Simulation summary

| Formula | Symmetry | Case | Theory | Result |
|---|---|---|---|---|
| ZrTa<sub>2</sub>WC<sub>4</sub> | - | (11-20) film, ~8 Å thick | r2SCAN | average DOS within approximately ±0.2 eV of the Fermi level 0.404 states/eV per atom |
| LaIr2SnSb | Cmme | Ge substituting for Sn, 1 in 6 | PET-OMAD-S (machine-learned potential) | substitutional energy -0.3 eV |